{"compound": "D022 Ga3Ta", "system": "under biaxial strain of +2.4% in the (001) plane", "method": "PBEsol+SOC", "DOS within ~0.2 eV of E_F [states/eV per atom]": 0.229, "average electron speed at the Fermi level [10⁵ m/s]": 3.415}
{"compound": "ReW", "space_group": "Pm-3m", "method": "DFT-PBEsol", "DOS within ~0.2 eV of E_F [states/eV per atom]": 0.861, "G_H [GPa]": 146.5, "Young's modulus (Voigt–Reuss–Hill average) [GPa]": 386.7, "C11 [GPa]": 504.9, "C12 [GPa]": 284.3, "C44 [GPa]": 177.2}
{"compound": "Hf2Ge", "space_group": "I4/mcm", "system": "under biaxial strain of +1.2% in the (001) plane", "method": "DFT-r2SCAN", "remark": "doubtful: the k-mesh, or the interpolation on it, may be too coarse", "DOS within ~0.2 eV of E_F [states/eV per atom]": 0.301}
{"compound": "AgIr", "space_group": "P-6m2", "method": "BLYP", "DOS within ~0.2 eV of E_F [states/eV per atom]": 1.122, "average electron speed at the Fermi level [10⁵ m/s]": 3.327, "direction-averaged Drude plasma frequency [eV]": 6.255, "free-carrier plasma energy in the ab plane [eV]": 7.419, "c-axis unscreened plasma energy [eV]": 2.704, "orientation-averaged ρλ product [10⁻¹⁶ Ω m²]": 7.729}
{"compound": "β-molybdenum diboride", "space_group": "R-3m", "system": "+1.5% biaxial (0001) strain at constant perpendicular cell length", "method": "DFT-PBEsol", "DOS within ~0.2 eV of E_F [states/eV per atom]": 0.314, "direction-averaged Drude plasma frequency [eV]": 6.032, "free-carrier plasma energy in the ab plane [eV]": 5.363, "c-axis unscreened plasma energy [eV]": 7.185, "orientation-averaged ρλ product [10⁻¹⁶ Ω m²]": 9.156, "ρ_0λ within the basal plane [10⁻¹⁶ Ω m²]": 10.80}
{"compound": "NaCl-type scandium monosulfide", "system": "pressurized to 2 GPa", "method": "DFT-PBEsol", "DOS within ~0.2 eV of E_F [states/eV per atom]": 0.491, "average electron speed at the Fermi level [10⁵ m/s]": 7.699, "direction-averaged Drude plasma frequency [eV]": 6.904, "orientation-averaged ρλ product [10⁻¹⁶ Ω m²]": 8.362}
{"compound": "AsGaN2", "space_group": "P-4m2", "method": "DFT-PBEsol", "DOS within ~0.2 eV of E_F [states/eV per atom]": 0.229}
{"compound": "Zr2HfCN2", "space_group": "P3m1", "method": "DFT-r2SCAN", "DOS within ~0.2 eV of E_F [states/eV per atom]": 0.275}
{"compound": "MoWCSi", "space_group": "P3m1", "method": "DFT-r2SCAN", "DOS within ~0.2 eV of E_F [states/eV per atom]": 0.314, "average electron speed at the Fermi level [10⁵ m/s]": 4.607, "direction-averaged Drude plasma frequency [eV]": 3.925, "free-carrier plasma energy in the ab plane [eV]": 3.386, "c-axis unscreened plasma energy [eV]": 4.825, "orientation-averaged ρλ product [10⁻¹⁶ Ω m²]": 16.30}
{"compound": "ordered Ti0.5Zr0.5N", "space_group": "P-6m2", "method": "WC", "DOS within ~0.2 eV of E_F [states/eV per atom]": 0.275}
{"compound": "Sn2PtPd", "space_group": "P-3m1", "method": "DFT (LDA)", "DOS within ~0.2 eV of E_F [states/eV per atom]": 0.416, "average electron speed at the Fermi level [10⁵ m/s]": 8.792}
{"compound": "NbAl2Ir", "space_group": "P4/mmm", "method": "DFT-PBEsol", "DOS within ~0.2 eV of E_F [states/eV per atom]": 0.565, "average electron speed at the Fermi level [10⁵ m/s]": 4.765, "G_H [GPa]": 75.13, "Young's modulus (Voigt–Reuss–Hill average) [GPa]": 199.4, "C11 [GPa]": 291.2, "C12 [GPa]": 161.8}
{"compound": "MoSi2-type Ti2Pd", "space_group": "I4/mmm", "system": "+1.5% biaxial strain in the (001) plane", "method": "DFT-r2SCAN", "DOS within ~0.2 eV of E_F [states/eV per atom]": 0.578, "average electron speed at the Fermi level [10⁵ m/s]": 4.506, "direction-averaged Drude plasma frequency [eV]": 4.536, "free-carrier plasma energy in the ab plane [eV]": 4.881, "c-axis unscreened plasma energy [eV]": 3.752, "orientation-averaged ρλ product [10⁻¹⁶ Ω m²]": 11.50}
{"compound": "RuNi", "space_group": "R-3m", "method": "DFT-r2SCAN", "DOS within ~0.2 eV of E_F [states/eV per atom]": 1.188, "average electron speed at the Fermi level [10⁵ m/s]": 4.039, "direction-averaged Drude plasma frequency [eV]": 7.722, "free-carrier plasma energy in the ab plane [eV]": 8.072, "c-axis unscreened plasma energy [eV]": 6.968, "orientation-averaged ρλ product [10⁻¹⁶ Ω m²]": 4.678}
{"compound": "α-diplatinum silicide", "system": "under biaxial strain of -1% in the (001) plane", "method": "DFT-PBEsol", "DOS within ~0.2 eV of E_F [states/eV per atom]": 0.239, "average electron speed at the Fermi level [10⁵ m/s]": 11.00, "direction-averaged Drude plasma frequency [eV]": 7.375, "free-carrier plasma energy in the ab plane [eV]": 6.158, "c-axis unscreened plasma energy [eV]": 9.344, "orientation-averaged ρλ product [10⁻¹⁶ Ω m²]": 10.82}
{"compound": "Rh2LaB2C", "space_group": "I4/mmm", "system": "same cell size and shape as LaNi2B2C", "method": "DFT-PBE", "DOS within ~0.2 eV of E_F [states/eV per atom]": 0.324}
{"compound": "PdHf2", "space_group": "I4/mmm", "system": "+1% biaxial (001) strain at constant perpendicular cell length", "method": "PBE+SOC", "DOS within ~0.2 eV of E_F [states/eV per atom]": 0.601, "average electron speed at the Fermi level [10⁵ m/s]": 4.738}
{"compound": "C54 titanium disilicide", "space_group": "Fddd", "system": "+0.75% uniaxial deformation along [010]", "method": "DFT-PBE", "DOS within ~0.2 eV of E_F [states/eV per atom]": 0.374, "E(ε) − E(0) [meV atom⁻¹]": 0.691, "uniaxial normal stress (compression negative) [GPa]": 2.213}
{"compound": "LiHf2", "space_group": "I4/mmm", "method": "WC", "DOS within ~0.2 eV of E_F [states/eV per atom]": 0.558, "average electron speed at the Fermi level [10⁵ m/s]": 4.195}
{"compound": "TaMo2N3", "space_group": "P-62m", "method": "DFT-r2SCAN", "DOS within ~0.2 eV of E_F [states/eV per atom]": 0.535, "G_H [GPa]": 187.1, "Young's modulus (Voigt–Reuss–Hill average) [GPa]": 478.9, "C11 [GPa]": 643.9, "C12 [GPa]": 184.3, "C13 [GPa]": 208.3}
{"compound": "MoTa", "space_group": "Pm-3m", "method": "DFT-PBEsol", "DOS within ~0.2 eV of E_F [states/eV per atom]": 0.590, "average electron speed at the Fermi level [10⁵ m/s]": 8.015, "direction-averaged Drude plasma frequency [eV]": 8.176, "orientation-averaged ρλ product [10⁻¹⁶ Ω m²]": 6.670}
{"compound": "divanadium carbide (V2C)", "space_group": "P-3m1", "system": "same cell size and shape as Ta2C", "method": "DFT-PBE", "DOS within ~0.2 eV of E_F [states/eV per atom]": 0.936, "average electron speed at the Fermi level [10⁵ m/s]": 1.773}
{"compound": "CrB-type PbBa", "method": "DFT-r2SCAN", "DOS within ~0.2 eV of E_F [states/eV per atom]": 0.335}
{"compound": "Ta2HfC3", "space_group": "P-3m1", "method": "DFT-PBEsol", "DOS within ~0.2 eV of E_F [states/eV per atom]": 0.267, "G_H [GPa]": 226.5, "Young's modulus (Voigt–Reuss–Hill average) [GPa]": 547.1, "C11 [GPa]": 599.7, "C12 [GPa]": 147.6, "C13 [GPa]": 187.8}